The reaction Ga(CH3)2* + H* → GaCH3* + CH4(g) (elimination from an adsorbed fragment; the group's CH3 leaves with the other site's H) at neighbouring atoms of two dimers in one row (Ge-Ga(CH3)2 and Ge-H) on otherwise H-covered Si(001)-2×1 (2.36 nm² cell) was studied in transition-state theory on HSE06-D3(BJ)//r2SCAN+rVV10 with a ωB97M-V cluster correction (remark: not checked against measurements), where its log10 of the rate constant of crossing the barrier in s⁻¹ (400 °C) equals -2.1, its log10 of the rate constant of crossing the barrier in s⁻¹ (600 °C) equals 1.3, its log10 of the rate constant of crossing the barrier in s⁻¹ (800 °C) equals 3.4 and its log10 of the rate constant of crossing the barrier in s⁻¹ (1000 °C) equals 4.8.
Within transition-state theory on r2SCAN+rVV10, the reaction O-Co(iPr-amd)* + H2O → O-Co(OH)* + HiPr-amd (co-reactant's ligand exchange; following O-H* + Co(iPr-amd)2 → O-Co(iPr-amd)* + HiPr-amd; the grafted Co is bonded to one O and one OH of the surface; iPr-amd = N,N'-diisopropylacetamidinato) on α-cristobalite SiO2(101) terminated by 4.9 non-geminal single silanol groups per nm² (in-plane supercell area 1.63 nm²) (remark: this method missed its lab check on barriers; a lower path may exist; the products lie above the transition state; the reference surface isn't in its lowest form; the reference surface relaxed to a lower form) is found to have a log10 of the rate constant of crossing the barrier in s⁻¹ (from the adsorbed state, 100 °C) of 10.6, a log10 of the rate constant of crossing the barrier in s⁻¹ (from the adsorbed state, 200 °C) of 11.1, a log10 of the rate constant of crossing the barrier in s⁻¹ (from the adsorbed state, 300 °C) of 11.4 and a log10 of the rate constant of crossing the barrier in s⁻¹ (from the adsorbed state, 400 °C) of 11.6.
The reaction Si2H5* → SiH(SiH3)* + H* (decomposition of an adsorbed fragment; the group's H moves to a surface Ge atom that is bonded to its site, and its Si atom bonds to a surface Ge atom that is bonded to its site) at neighbouring atoms of two dimers in one row (Ge-Si2H5 and Ge-H) on otherwise clean Ge(001)-2×1 (2.56 nm² cell) was studied in transition-state theory on r2SCAN+rVV10 (remark: this method missed its lab check on barriers; a state with two lone dangling bonds may have a lower, spin-polarized form), where its log10 of the rate constant of crossing the barrier in s⁻¹ (from the start of the path, 300 °C) equals 7.7, its log10 of the rate constant of crossing the barrier in s⁻¹ (from the start of the path, 400 °C) equals 8.5 and its log10 of the rate constant of crossing the barrier in s⁻¹ (from the start of the path, 500 °C) equals 9.1.
The etch step *Ga + *AsH + HF(g) + HF(g) → *Ga-F + *AsH-H + HF(g) (HF splitting its H-F bond over Ga and AsH, with a second HF as the proton's relay) on GaAs(100)-(2×2), ending in As dimers with one H each (1.28 nm² cell) was studied in transition-state theory on RPBE//r2SCAN+rVV10 (remark: not checked against measurements), where its log10 of the rate constant of crossing the barrier in s⁻¹ (from the adsorbed state, 25 °C) equals -5.5 and its log10 of the rate constant of crossing the barrier in s⁻¹ (from the adsorbed state, 250 °C) equals 2.1.